Simulation summary

Within r2SCAN+rVV10, Cs₂GeO₃ in Cmce, No. 64 is found to have a net moment of 0.00 μB/atom.